Calculated properties

titanium niobium silicide Ti₃NbSi₂ (Cmmm, orthorhombic)
functional: SCAN
density of states within about 0.2 eV of the Fermi level: 0.736 states/eV per atom

Rb2GeF4Br2 (I4/mmm)
functional: LDA
volume: 22.5 Å³ per atom